Relaxed structures from a DFT study of a Si vacancy near the interface of HfO2 on Si(001)

They can include metastable forms and reference structures, such as a clean host or a free molecule. Learned potentials proposed many of the starting structures, and made any amorphous part.

A periodic cell (H4Hf39O90Si103, charge -3, net moment 1 μB), relaxed in r2SCAN:
236
Lattice="10.8885 0 0 0 10.8885 0 -0.3885 -0.5417 31.6355" pbc="T T T"
O 1.448 9.382 0.13
O 1.203 4.148 0.258
Si 7.615 8.37 0.35
Si 0.207 10.438 0.405
Si 5.325 10.706 0.404
Si 2.401 3.058 0.573
Si 7.364 3.186 0.677
Si 5.797 5.024 0.737
Si 10.871 5.166 0.687
Si 2.44 8.218 0.734
Si 9.315 9.478 1.604
Si 6.643 1.236 1.738
Si 1.197 1.3 1.711
Si 9.27 3.967 1.899
Si 3.967 4.106 1.944
Si 6.69 6.831 1.92
Si 3.971 9.503 1.938
Si 1.125 6.756 1.986
Si 2.547 0.012 3.193
Si 10.563 2.454 3.19
Si 5.274 2.579 3.182
Si 10.571 8.186 3.185
Si 2.573 5.436 3.304
Si 8.051 5.449 3.277
Si 5.426 8.26 3.326
Si 9.076 1.008 4.471
Si 1.126 3.952 4.491
Si 6.627 4.009 4.541
Si 1.131 9.521 4.528
Si 6.93 9.764 4.498
Si 3.915 1.308 4.61
Si 3.962 6.838 4.595
Si 9.363 6.804 4.651
Si 5.337 -0.061 5.902
Si 10.64 -0.035 5.905
Si 8.007 2.614 5.87
Si 2.52 2.679 5.919
Si 5.276 5.397 5.921
Si 10.747 5.375 5.908
Si 2.526 8.157 5.904
Si 7.973 8.197 5.936
Si 9.35 4.014 7.236
Si 1.152 1.306 7.26
Si 6.625 1.332 7.302
Si 3.895 4.044 7.29
Si 1.205 6.753 7.287
Si 6.643 6.783 7.267
Si 3.922 9.501 7.253
Si 9.367 9.473 7.332
Si 2.548 -0.037 8.603
Si 10.711 2.687 8.629
Si 8.016 5.407 8.596
Si 5.256 8.12 8.627
Si 7.989 -0.04 8.67
Si 5.265 2.684 8.663
Si 2.558 5.407 8.676
Si 10.724 8.106 8.67
Si 3.876 1.31 10.006
Si 9.364 1.339 10.012
Si 1.176 4.031 10.028
Si 6.657 4.079 9.976
Si 9.358 6.731 10.022
Si 3.936 6.768 10.035
Si 1.222 9.487 9.992
Si 6.599 9.477 10.017
Si -0.13 -0.021 11.336
Si 8.016 2.742 11.343
Si 5.223 -0.045 11.375
Si 2.538 2.665 11.392
Si 5.308 5.391 11.38
Si 10.728 5.397 11.409
Si 2.569 8.138 11.372
Si 7.951 8.076 11.354
Si 6.577 1.419 12.624
Si 9.356 9.482 12.589
Si 3.943 4.016 12.724
Si 1.253 6.752 12.738
Si 1.192 1.312 12.797
Si 9.369 4.048 12.798
Si 6.63 6.722 12.809
Si 3.887 9.477 12.797
Si 7.989 0.039 13.786
Si 10.693 8.137 13.94
Si 5.271 2.682 14.123
Si 2.66 5.397 14.086
Si 5.228 8.076 14.141
Si 2.542 -0.038 14.19
Si -0.122 2.716 14.17
Si 8.003 5.365 14.201
Si 6.684 9.601 15.145
Si 9.233 1.31 15.292
Si 9.48 6.767 15.403
Si 1.109 9.413 15.42
Si 1.321 4.092 15.519
Si 3.966 1.295 15.568
Si 6.593 4.014 15.597
Si 3.933 6.705 15.635
Si 8.123 8.347 16.405
Si 10.325 10.599 16.537
Si 1.99 7.612 16.631
Si 5.561 -0.016 16.738
Si 0.346 5.871 16.699
Si 7.681 2.286 16.764
Si 2.922 2.965 16.882
Si 5.154 5.195 17.094
O 9.181 9.487 17.204
O 6.637 1.108 17.338
O 7.008 7.646 17.33
O 4.045 4.01 17.597
O 10.598 0.422 18.013
H 8.385 2.836 17.951
H 2.192 8.059 18.03
O 5.02 9.887 17.968
O -0.022 5.423 18.219
O 2.358 2.336 18.294
O 5.749 5.756 18.528
Hf 5.984 8.005 19.006
Hf 9.227 10.236 19.293
Hf 0.993 1.402 19.442
O 7.713 8.993 19.411
O 1.681 10.305 19.546
O 3.918 7.902 19.584
Hf 3.69 10.01 19.699
O 10.576 2.847 19.779
O 8.085 0.903 19.884
O 4.326 1.08 19.927
O 8.587 6.163 19.863
O 5.969 3.024 20.047
Hf 10.123 4.87 19.959
Hf 3.928 3.188 20.174
O 10.108 8.761 20.319
Hf 6.83 4.974 20.436
O 2.478 4.583 20.477
O 8.504 3.785 20.642
O 5.491 9.756 20.634
O 6.517 7.139 20.732
O 10.488 0.39 20.777
Hf 6.245 0.927 20.774
O 4.814 5.082 21.043
O 2.079 1.988 21.058
Hf 3.347 6.641 21.142
Hf 8.372 7.865 21.179
Hf 9.217 2.022 21.373
O 0.347 5.297 21.545
Hf 0.864 9.603 21.479
O 1.526 7.666 21.576
O 2.96 10.087 21.635
O 7.635 9.907 21.895
O 7.329 1.951 22.19
O 4.026 2.918 22.222
Hf 1.674 3.831 22.281
O 4.434 7.687 22.336
O 9.148 6.381 22.434
O 6.907 4.973 22.488
O 5.246 0.511 22.64
O -0.222 2.847 22.553
Hf 3.201 0.896 22.736
Hf 5.703 9.148 22.765
O 3.036 5.455 22.938
O 10.21 8.767 22.879
Hf 0.175 6.786 23.01
O 1.087 -0.201 23.247
Hf 5.02 4.557 23.217
O 7.416 7.979 23.249
O 9.232 0.787 23.417
O 2.045 2.292 23.681
Hf 8.628 9.773 23.73
Hf 7.851 6.019 24.035
Hf 0.216 1.514 24.096
Hf 6.807 1.512 24.115
O 0.868 5.062 24.071
O 1.661 7.749 24.337
O 5.978 3.259 24.361
O 6.677 10.381 24.416
O 3.321 -0.209 24.483
O 5.75 6.008 24.521
O 4.979 8.623 24.759
O 9.951 6.676 24.852
Hf 2.623 6.01 24.976
O 3.686 4.265 25.113
O 8.558 4.44 25.251
Hf 1.663 9.603 25.261
O 0.264 2.894 25.549
O 5.152 1.365 25.63
O 8.83 9.638 25.721
O 0.742 0.439 25.789
O 7.997 1.535 25.791
Hf 10.54 4.842 25.802
O 7.672 7.074 25.842
Hf 4.772 10.303 25.919
Hf 5.697 7.287 26.105
Hf 4.401 3.02 26.446
O 3.689 6.866 26.478
O 1.44 5.704 26.579
Hf 9.431 7.8 26.586
O 0.342 8.761 26.671
O 3.04 9.531 26.768
Hf 7.839 3.288 26.913
O 5.984 4.17 26.918
O 6.206 9.201 27.069
Hf 8.014 -0.141 27.362
Hf 0.503 1.855 27.373
O 2.537 2.707 27.368
O 9.824 3.429 27.385
O 9.917 6.034 27.538
O 9.825 0.543 27.866
O 4.514 0.312 27.969
O 7.112 1.682 28.071
O 6.134 6.727 28.108
Hf 2.47 6.729 28.18
O 8.94 8.938 28.218
O 1.452 0.253 28.53
O 3.743 5.247 28.625
Hf -0.062 9.754 28.701
O 4.773 2.933 28.807
O 7.862 4.329 28.769
Hf 3.106 9.957 28.841
Hf 5.899 4.892 28.925
O 1.591 8.493 28.976
O 0.573 3.003 29.106
Hf 10.178 4.674 29.06
O 4.198 8.254 29.074
O 6.917 -0.488 29.216
Hf 2.549 3.625 29.199
O 1.284 5.404 29.212
Hf 6.223 8.457 29.225
Hf 5.654 1.15 29.355
O 7.419 7.33 30.435
O 4.326 -0.214 30.529
O 10.275 10.256 30.517
O 2.783 2.402 30.761
H 7.211 2.438 30.797
O 5.313 4.938 30.805
O 9.802 5.125 30.932
H 2.711 6.978 31.222
O 5.973 8.93 31.476

A periodic cell (H4Hf39O90Si103, charge -2), relaxed in r2SCAN:
236
Lattice="10.8885 0 0 0 10.8885 0 -0.3885 -0.5417 31.6355" pbc="T T T"
O 1.144 4.079 0.241
O 1.121 9.254 0.221
Si 7.604 8.298 0.383
Si 5.271 10.627 0.44
Si 10.867 10.415 0.516
Si 2.343 2.998 0.557
Si 10.815 5.094 0.682
Si 2.261 8.172 0.697
Si 5.824 4.829 0.778
Si 7.348 2.911 0.907
Si 1.149 1.249 1.712
Si 9.244 3.908 1.934
Si 3.905 4.066 1.916
Si 6.655 6.725 1.878
Si 3.849 9.423 1.858
Si 9.089 9.428 1.863
Si 1.092 6.659 1.983
Si 6.415 1.055 2.056
Si 2.526 -0.017 3.175
Si 10.578 2.449 3.201
Si 10.584 8.096 3.161
Si 5.442 8.281 3.198
Si 5.135 2.618 3.262
Si 2.582 5.425 3.283
Si 8.04 5.433 3.278
Si 7.256 10.147 3.873
Si 9.106 1.064 4.541
Si 1.14 3.948 4.505
Si 6.603 4.021 4.54
Si 3.985 6.873 4.534
Si 1.113 9.492 4.493
Si 3.842 1.295 4.645
Si 9.371 6.78 4.648
Si 5.486 -0.024 5.679
Si 8.004 8.369 5.687
Si 10.68 -0.032 5.905
Si 2.508 2.697 5.944
Si 8.008 2.672 5.887
Si 10.769 5.386 5.899
Si 5.285 5.452 5.889
Si 2.556 8.18 5.859
Si 6.689 6.915 7.116
Si 4.026 9.553 7.108
Si 6.621 1.339 7.246
Si 9.369 4.056 7.23
Si 1.159 1.327 7.265
Si 3.916 4.08 7.261
Si 1.233 6.78 7.251
Si 9.358 9.477 7.265
Si 2.622 -0.018 8.519
Si 8.021 5.502 8.507
Si 5.286 8.164 8.541
Si 7.998 -0.023 8.613
Si 5.285 2.709 8.618
Si 10.711 2.707 8.618
Si 2.573 5.432 8.645
Si 10.735 8.132 8.614
Si 6.678 4.134 9.899
Si 1.262 9.516 9.91
Si 3.9 1.336 9.961
Si 9.363 1.352 9.973
Si 1.19 4.055 9.995
Si 3.967 6.806 9.967
Si 9.369 6.767 9.973
Si 6.612 9.501 9.965
Si -0.099 0 11.278
Si 5.243 -0.022 11.337
Si 8.024 2.78 11.287
Si 5.324 5.423 11.327
Si 7.96 8.104 11.314
Si 2.589 8.168 11.314
Si 2.554 2.684 11.355
Si 10.73 5.42 11.366
Si 9.378 9.507 12.54
Si 6.597 1.449 12.584
Si 3.954 4.049 12.682
Si 1.259 6.787 12.681
Si 1.206 1.333 12.759
Si 9.375 4.069 12.759
Si 6.64 6.745 12.771
Si 3.899 9.499 12.755
Si 8.009 0.061 13.771
Si 10.704 8.16 13.927
Si -0.115 2.734 14.141
Si 5.282 2.708 14.103
Si 2.659 5.425 14.062
Si 5.236 8.098 14.114
Si 2.554 -0.021 14.166
Si 8.008 5.382 14.177
Si 6.701 9.609 15.128
Si 9.256 1.325 15.285
Si 9.484 6.778 15.39
Si 1.129 9.43 15.412
Si 3.975 1.313 15.546
Si 1.326 4.104 15.495
Si 6.605 4.034 15.586
Si 3.937 6.733 15.615
Si 8.126 8.355 16.417
Si 10.337 -0.279 16.555
Si 1.997 7.628 16.641
Si 5.566 -0.009 16.738
Si 0.348 5.873 16.711
Si 7.693 2.301 16.764
Si 2.922 2.97 16.879
Si 5.154 5.212 17.095
O 9.188 9.494 17.202
O 6.649 1.116 17.318
O 6.998 7.668 17.328
O 4.039 4.026 17.563
O 10.598 0.428 18.026
H 8.39 2.843 17.959
H 2.191 8.062 18.045
O 5.021 9.901 17.964
O -0.01 5.427 18.227
O 2.346 2.329 18.273
O 5.742 5.766 18.529
Hf 5.987 8.003 19.031
Hf 9.236 10.235 19.315
O 7.726 8.985 19.418
Hf 1.007 1.407 19.464
O 3.921 7.899 19.594
O 1.686 10.305 19.554
Hf 3.694 10.01 19.714
O 10.582 2.846 19.788
O 8.088 0.899 19.894
O 4.34 1.076 19.934
O 8.594 6.154 19.872
Hf 10.132 4.866 19.979
O 5.983 3.023 20.061
Hf 3.947 3.182 20.234
O 10.116 8.756 20.334
O 2.488 4.575 20.502
Hf 6.841 4.964 20.468
O 5.501 9.742 20.637
O 8.518 3.783 20.672
O 6.526 7.131 20.745
O 10.493 0.388 20.787
Hf 6.252 0.905 20.793
O 2.093 1.985 21.075
O 4.823 5.072 21.07
Hf 3.35 6.632 21.165
Hf 8.381 7.861 21.197
Hf 9.22 2.014 21.396
Hf 0.87 9.597 21.497
O 0.352 5.292 21.564
O 1.533 7.66 21.601
O 2.967 10.078 21.645
O 7.639 9.9 21.907
O 7.327 1.937 22.206
O 4.042 2.899 22.259
Hf 1.675 3.829 22.311
O 4.441 7.678 22.349
O 9.154 6.378 22.448
O 6.914 4.964 22.513
O -0.218 2.838 22.569
O 5.243 0.485 22.66
Hf 3.193 0.871 22.775
Hf 5.707 9.135 22.79
O 10.217 8.763 22.897
O 3.044 5.449 22.964
Hf 0.179 6.78 23.035
O 1.096 -0.197 23.25
Hf 5.029 4.549 23.254
O 7.422 7.973 23.265
O 9.237 0.775 23.425
O 2.047 2.284 23.702
Hf 8.632 9.763 23.752
Hf 0.215 1.504 24.114
Hf 6.797 1.493 24.127
O 0.874 5.054 24.092
Hf 7.858 6.019 24.058
O 5.993 3.247 24.393
O 1.658 7.738 24.372
O 6.679 10.359 24.437
O 3.303 -0.234 24.518
O 5.753 6 24.545
O 4.969 8.601 24.782
O 9.95 6.669 24.871
Hf 2.629 6 25.014
O 3.687 4.253 25.136
O 8.561 4.43 25.254
Hf 1.645 9.578 25.316
O 5.144 1.34 25.635
O 0.265 2.879 25.567
O 8.844 9.623 25.74
O 0.718 0.417 25.808
O 7.998 1.513 25.796
Hf 10.541 4.826 25.819
O 7.671 7.063 25.868
Hf 4.763 10.278 25.941
Hf 5.697 7.269 26.139
Hf 4.386 2.988 26.465
O 3.688 6.839 26.535
O 1.438 5.688 26.606
Hf 9.435 7.787 26.62
O 0.345 8.739 26.735
O 3.027 9.508 26.812
Hf 7.823 3.279 26.895
O 5.963 4.163 26.927
O 6.199 9.184 27.085
Hf 8.009 -0.155 27.37
Hf 0.479 1.83 27.394
O 2.509 2.692 27.378
O 9.803 3.396 27.387
O 9.903 6.006 27.547
O 9.811 0.512 27.911
O 4.49 0.299 27.977
O 7.102 1.677 28.067
O 6.118 6.716 28.142
Hf 2.439 6.714 28.23
O 8.919 8.915 28.249
O 1.414 0.231 28.598
O 4.737 2.917 28.767
O 7.856 4.306 28.76
O 3.722 5.269 28.756
Hf -0.106 9.742 28.812
Hf 5.892 4.862 28.929
Hf 3.091 9.951 28.871
O 1.578 8.492 29.047
O 0.544 2.981 29.117
Hf 10.133 4.64 29.067
O 4.21 8.286 29.143
O 6.905 -0.49 29.215
Hf 2.518 3.607 29.21
O 1.241 5.38 29.218
Hf 5.644 1.142 29.336
Hf 6.239 8.45 29.251
O 7.421 7.312 30.453
O 4.373 -0.156 30.588
O 10.109 10.235 30.602
O 2.748 2.364 30.754
O 5.461 4.688 30.834
O 9.749 5.082 30.941
H 7.117 2.014 31.03
H 2.515 7.015 31.13
O 5.984 8.916 31.522

A periodic cell (H4Hf39O90Si103, charge -2), relaxed in r2SCAN:
236
Lattice="10.8885 0 0 0 10.8885 0 -0.3885 -0.5417 31.6355" pbc="T T T"
O 1.197 4.169 0.244
O 1.343 9.357 0.172
Si 5.249 10.787 0.43
Si 7.644 8.62 0.504
Si 0.191 10.503 0.458
Si 2.427 3.118 0.563
Si 7.336 3.184 0.711
Si 5.838 5.088 0.75
Si 10.85 5.168 0.678
Si 2.387 8.222 0.737
Si 1.264 1.344 1.685
Si 6.536 1.272 1.787
Si 9.268 3.953 1.888
Si 3.96 4.201 1.925
Si 6.742 6.897 1.926
Si 3.933 9.508 1.927
Si 9.316 9.878 1.94
Si 1.071 6.773 1.984
Si 10.597 2.437 3.144
Si 2.538 0.013 3.193
Si 5.196 2.637 3.172
Si 10.567 8.233 3.204
Si 2.538 5.47 3.293
Si 8.058 5.451 3.268
Si 5.405 8.272 3.306
Si 9.107 0.734 4.179
Si 1.118 3.954 4.473
Si 6.627 3.985 4.504
Si 1.18 9.474 4.536
Si 6.863 9.771 4.511
Si 3.89 1.318 4.603
Si 3.98 6.818 4.586
Si 9.356 6.814 4.641
Si 7.995 2.449 5.685
Si 10.623 10.781 5.832
Si 5.277 -0.081 5.904
Si 2.49 2.67 5.902
Si 5.278 5.356 5.902
Si 10.723 5.355 5.883
Si 2.546 8.111 5.905
Si 7.929 8.175 5.916
Si 9.316 3.908 7.118
Si 1.105 1.279 7.202
Si 6.623 1.297 7.247
Si 6.624 6.746 7.248
Si 3.882 4.018 7.266
Si 1.192 6.718 7.265
Si 9.346 9.438 7.294
Si 3.896 9.47 7.255
Si 7.997 5.324 8.52
Si 2.501 -0.063 8.565
Si 7.978 -0.068 8.632
Si 5.263 2.653 8.617
Si 10.68 2.654 8.578
Si 5.245 8.089 8.61
Si 10.707 8.074 8.634
Si 2.546 5.378 8.652
Si 6.643 4.04 9.942
Si 3.861 1.277 9.952
Si 9.348 1.31 9.976
Si 1.156 3.993 9.982
Si 3.921 6.74 10.009
Si 9.339 6.669 9.952
Si 6.593 9.447 9.983
Si 1.195 9.46 9.962
Si 5.208 -0.077 11.338
Si 10.741 -0.046 11.311
Si 8.004 2.708 11.315
Si 5.296 5.362 11.349
Si 7.941 8.027 11.305
Si 2.553 8.117 11.342
Si 2.527 2.633 11.351
Si 10.708 5.36 11.367
Si 9.34 9.442 12.55
Si 6.567 1.384 12.597
Si 3.921 3.992 12.692
Si 1.226 6.732 12.695
Si 1.185 1.286 12.767
Si 9.354 4.018 12.769
Si 6.619 6.693 12.778
Si 3.875 9.45 12.767
Si 7.974 -0.004 13.78
Si 10.68 8.114 13.939
Si -0.132 2.69 14.148
Si 5.262 2.662 14.109
Si 2.635 5.378 14.069
Si 5.219 8.052 14.122
Si 2.537 -0.063 14.175
Si 7.992 5.339 14.185
Si 6.678 9.559 15.148
Si 9.235 1.275 15.276
Si 9.463 6.737 15.403
Si 1.112 9.389 15.417
Si 1.304 4.062 15.503
Si 3.958 1.274 15.552
Si 6.586 3.995 15.59
Si 3.918 6.688 15.616
Si 8.118 8.32 16.435
Si 1.983 7.588 16.645
Si 10.328 10.578 16.56
Si 5.553 -0.039 16.743
Si 0.334 5.838 16.713
Si 7.683 2.264 16.759
Si 2.91 2.938 16.878
Si 5.14 5.181 17.103
O 9.182 9.463 17.21
O 6.64 1.083 17.32
O 6.993 7.634 17.348
O 4.026 3.994 17.566
H 8.393 2.808 17.945
O 10.591 0.41 18.024
O 5.01 9.879 17.973
H 2.179 8.016 18.05
O -0.019 5.406 18.233
O 2.329 2.3 18.265
O 5.722 5.744 18.533
Hf 5.976 8 19.039
Hf 9.229 10.232 19.32
O 7.715 8.988 19.418
Hf 0.999 1.402 19.471
O 3.913 7.9 19.599
O 1.682 10.3 19.558
Hf 3.69 10.014 19.723
O 10.576 2.843 19.79
O 8.091 0.905 19.893
O 4.345 1.077 19.935
O 8.59 6.154 19.873
Hf 10.127 4.865 19.99
O 5.985 3.025 20.063
Hf 3.952 3.185 20.244
O 10.11 8.754 20.337
O 2.493 4.58 20.503
Hf 6.84 4.964 20.47
O 5.497 9.74 20.643
O 8.517 3.785 20.682
O 6.52 7.128 20.745
O 10.491 0.385 20.792
Hf 6.257 0.902 20.796
O 2.097 1.991 21.072
O 4.827 5.077 21.08
Hf 3.354 6.64 21.171
Hf 8.375 7.862 21.197
Hf 9.222 2.014 21.402
Hf 0.87 9.601 21.502
O 0.357 5.301 21.565
O 1.536 7.667 21.6
O 2.965 10.086 21.649
O 7.638 9.916 21.901
O 7.327 1.944 22.206
O 4.049 2.909 22.267
Hf 1.679 3.839 22.312
O 9.157 6.388 22.447
O 4.442 7.69 22.36
O 6.919 4.98 22.516
O -0.211 2.849 22.567
O 5.247 0.492 22.656
Hf 3.199 0.883 22.774
Hf 5.709 9.149 22.799
O 10.224 8.775 22.897
O 3.048 5.46 22.964
Hf 0.182 6.792 23.034
O 1.104 -0.187 23.256
Hf 5.036 4.569 23.262
O 7.428 7.989 23.26
O 9.247 0.79 23.415
O 2.051 2.295 23.702
Hf 8.638 9.78 23.745
Hf 0.221 1.518 24.117
Hf 6.804 1.516 24.131
O 0.881 5.07 24.09
Hf 7.859 6.035 24.059
O 6.011 3.277 24.4
O 1.671 7.756 24.365
O 6.694 10.383 24.434
O 3.326 -0.227 24.507
O 5.759 6.027 24.555
O 5.001 8.62 24.799
O 9.958 6.69 24.869
Hf 2.643 6.023 25.003
O 3.696 4.27 25.131
O 8.57 4.453 25.254
Hf 1.669 9.6 25.303
O 5.146 1.368 25.616
O 0.272 2.899 25.565
O 8.862 9.651 25.731
O 0.74 0.437 25.806
O 8.013 1.542 25.79
Hf 10.546 4.847 25.816
O 7.682 7.087 25.866
Hf 4.783 10.308 25.949
Hf 5.717 7.302 26.163
Hf 4.408 3.019 26.462
O 3.708 6.864 26.519
O 1.447 5.718 26.593
Hf 9.442 7.814 26.614
O 0.361 8.754 26.726
O 3.054 9.526 26.796
Hf 7.831 3.307 26.903
O 5.977 4.21 26.916
O 6.237 9.233 27.091
Hf 8.017 -0.12 27.362
Hf 0.501 1.855 27.392
O 2.536 2.722 27.371
O 9.813 3.426 27.387
O 9.916 6.035 27.544
O 9.826 0.546 27.895
O 4.508 0.349 27.968
O 7.088 1.707 28.046
Hf 2.438 6.742 28.197
O 6.206 6.768 28.192
O 8.929 8.952 28.238
O 1.445 0.259 28.559
O 3.734 5.296 28.686
O 4.765 2.971 28.796
O 7.862 4.339 28.767
Hf -0.064 9.768 28.757
Hf 5.896 4.909 28.922
Hf 3.129 9.968 28.869
O 1.617 8.51 29.026
O 0.566 3.014 29.111
Hf 10.151 4.671 29.063
O 4.284 8.338 29.139
O 6.925 -0.43 29.239
Hf 2.536 3.655 29.192
O 1.259 5.419 29.211
Hf 6.317 8.506 29.301
Hf 5.643 1.187 29.354
O 4.296 -0.128 30.544
O 7.614 7.609 30.612
O 10.231 10.271 30.563
H 7.152 2.421 30.824
O 2.808 2.457 30.754
O 5.4 4.992 30.815
O 9.776 5.133 30.931
H 2.652 7.002 31.211
O 5.947 9.038 31.541

A periodic cell (H4Hf39O90Si103, charge -2), relaxed in r2SCAN:
236
Lattice="10.8885 0 0 0 10.8885 0 -0.3885 -0.5417 31.6355" pbc="T T T"
O 1.607 9.492 0.062
O 1.451 4.291 0.165
Si 0.275 10.429 0.428
Si 7.664 8.665 0.543
Si 2.517 3.074 0.611
Si 0.207 5.309 0.635
Si 5.929 10.461 0.649
Si 2.607 8.346 0.71
Si 5.986 5.08 0.832
Si 7.645 3.344 0.954
Si 1.254 1.373 1.698
O 6.793 0.391 1.754
Si 9.434 9.705 1.804
Si 4.127 9.596 1.938
Si 4.128 4.112 1.976
Si 9.537 4.226 1.965
Si 1.309 6.871 1.959
Si 6.786 6.965 1.981
Si 7.221 1.701 2.604
Si 10.704 8.239 3.142
Si 2.652 0.116 3.165
Si 10.742 2.65 3.193
Si 2.691 5.488 3.272
Si 8.157 5.603 3.332
Si 5.411 8.274 3.393
Si 5.343 2.782 3.494
Si 9.024 1.331 4.252
Si 1.231 4.087 4.526
Si 1.184 9.627 4.481
Si 6.855 9.775 4.535
Si 3.952 6.918 4.643
Si 3.924 1.385 4.7
Si 6.69 4.276 4.696
Si 9.457 6.955 4.683
Si 10.534 0.054 5.73
Si 8.03 2.774 5.906
Si 10.79 5.481 5.926
Si 2.518 8.271 5.921
Si 5.327 -0.019 5.957
Si 2.527 2.765 5.972
Si 5.27 5.567 6.026
Si 7.971 8.274 5.952
Si 1.056 1.386 7.188
Si 6.64 1.419 7.29
Si 3.913 4.127 7.328
Si 9.385 4.13 7.267
Si 1.22 6.857 7.308
Si 6.66 6.907 7.337
Si 3.897 9.588 7.298
Si 9.359 9.588 7.29
Si 2.47 0.05 8.573
Si 10.707 2.766 8.636
Si 8.014 5.487 8.621
Si 10.71 8.209 8.649
Si 7.996 0.054 8.662
Si 5.276 2.75 8.672
Si 2.565 5.494 8.692
Si 5.251 8.228 8.668
Si 3.839 1.383 9.975
Si 9.359 1.419 10.015
Si 1.178 4.106 10.025
Si 6.66 4.142 9.987
Si 3.941 6.844 10.049
Si 9.349 6.827 10.015
Si 1.196 9.569 9.992
Si 6.603 9.578 10.025
Si 10.741 0.051 11.345
Si 5.194 0.032 11.362
Si 2.529 2.735 11.393
Si 8.009 2.802 11.354
Si 5.303 5.453 11.386
Si 10.711 5.467 11.395
Si 2.553 8.212 11.364
Si 7.934 8.152 11.358
Si 6.558 1.48 12.621
Si 9.34 9.55 12.592
Si 3.929 4.082 12.727
Si 1.233 6.82 12.721
Si 1.181 1.378 12.796
Si 9.359 4.111 12.794
Si 6.619 6.783 12.81
Si 3.874 9.539 12.787
Si 7.959 0.09 13.807
Si 10.674 8.189 13.954
Si 5.254 2.737 14.138
Si 2.634 5.456 14.099
Si 5.203 8.127 14.143
Si 2.528 0.015 14.19
Si -0.141 2.771 14.177
Si 7.986 5.411 14.207
Si 6.669 9.629 15.154
Si 9.219 1.357 15.306
Si 9.466 6.796 15.412
Si 1.11 9.454 15.424
Si 1.306 4.126 15.527
Si 3.951 1.332 15.571
Si 6.587 4.052 15.61
Si 3.913 6.759 15.649
Si 8.097 8.362 16.42
Si 10.309 -0.263 16.543
Si 0.335 5.899 16.725
Si 1.973 7.659 16.665
Si 5.539 0.005 16.754
Si 7.661 2.316 16.798
Si 2.905 2.985 16.9
Si 5.135 5.222 17.104
O 9.163 9.506 17.197
O 6.613 1.132 17.349
O 6.969 7.662 17.323
O 4.025 4.037 17.599
O 10.578 0.432 18.019
H 8.353 2.861 17.994
O 4.993 9.894 17.966
H 2.143 8.1 18.068
O -0.015 5.437 18.24
O 2.36 2.337 18.31
O 5.74 5.762 18.537
Hf 5.969 7.988 19.029
Hf 9.224 10.208 19.294
Hf 0.987 1.377 19.446
O 7.714 8.962 19.407
O 1.659 10.273 19.531
O 3.896 7.86 19.574
Hf 3.663 9.97 19.689
O 10.569 2.822 19.777
O 8.564 6.132 19.837
O 8.076 0.869 19.867
O 4.305 1.036 19.932
O 5.956 2.987 20.02
Hf 10.104 4.842 19.958
Hf 3.917 3.147 20.169
O 10.11 8.717 20.293
Hf 6.815 4.941 20.424
O 2.46 4.534 20.477
O 8.489 3.753 20.633
O 5.475 9.703 20.611
O 6.509 7.117 20.746
O 10.478 0.353 20.778
Hf 6.234 0.88 20.754
O 4.798 5.033 21.026
O 2.064 1.939 21.061
Hf 3.323 6.581 21.126
Hf 8.379 7.824 21.171
Hf 9.204 1.99 21.362
O 0.333 5.241 21.54
Hf 0.846 9.544 21.464
O 1.505 7.611 21.565
O 2.936 10.043 21.625
O 7.612 9.862 21.886
O 7.317 1.908 22.155
O 4.02 2.857 22.213
Hf 1.651 3.768 22.278
O 4.405 7.634 22.313
O 9.125 6.317 22.408
O 6.886 4.94 22.465
O 5.248 0.458 22.624
O -0.241 2.786 22.56
Hf 3.207 0.848 22.721
Hf 5.687 9.075 22.741
O 10.165 8.696 22.842
O 3.031 5.381 22.933
Hf 0.154 6.717 23.002
Hf 5.019 4.483 23.207
O 1.048 -0.31 23.268
O 7.402 7.932 23.251
O 9.195 0.739 23.416
O 2.025 2.213 23.666
Hf 8.61 9.713 23.714
O 0.849 4.982 24.048
Hf 7.824 5.968 24.018
Hf 0.202 1.435 24.096
Hf 6.818 1.464 24.079
O 6.035 3.21 24.306
O 1.646 7.656 24.322
O 6.636 10.33 24.428
O 3.317 -0.26 24.464
O 5.704 5.947 24.505
O 4.948 8.546 24.728
O 9.913 6.596 24.82
Hf 2.617 5.899 24.951
O 3.668 4.151 25.139
O 8.521 4.369 25.199
Hf 1.646 9.526 25.21
O 0.255 2.808 25.547
O 5.146 1.346 25.65
O 8.832 9.568 25.691
O 0.746 0.361 25.787
O 7.988 1.48 25.772
Hf 10.48 4.737 25.768
O 7.63 6.99 25.85
Hf 4.822 10.257 25.851
Hf 5.648 7.209 26.094
Hf 4.331 2.929 26.543
O 1.387 5.562 26.524
O 3.636 6.755 26.503
Hf 9.419 7.727 26.554
O 0.344 8.664 26.628
O 3.085 9.424 26.706
Hf 7.765 3.254 26.881
O 5.911 4.135 26.9
O 6.194 9.147 26.999
Hf 8.021 -0.142 27.301
O 9.759 3.329 27.344
Hf 0.468 1.777 27.384
O 2.465 2.643 27.451
O 9.885 5.941 27.498
O 9.831 0.427 27.867
O 4.488 0.285 28.041
O 7.163 1.683 28.067
Hf 2.267 6.521 28.111
O 6.022 6.692 28.128
O 8.919 8.822 28.202
O 1.422 0.148 28.533
O 7.815 4.323 28.745
O 3.629 5.191 28.749
Hf -0.101 9.654 28.736
Hf 3.067 9.837 28.655
O 4.765 2.898 28.813
Hf 5.8 4.826 28.937
O 1.625 8.34 28.887
Hf 10.024 4.567 29.046
O 7.008 -0.498 29.103
O 0.455 2.879 29.142
Hf 6.368 8.455 29.126
O 1.142 5.27 29.169
Hf 2.421 3.529 29.303
Hf 5.709 1.096 29.391
O 4.439 8.628 29.443
O 10.273 10.182 30.527
O 7.359 7.611 30.6
O 2.838 2.268 30.779
O 5.493 4.849 30.859
O 9.879 5.139 30.913
O 5.182 0.085 31.045
H 7.304 2.19 31.171
H 2.856 7.061 31.212
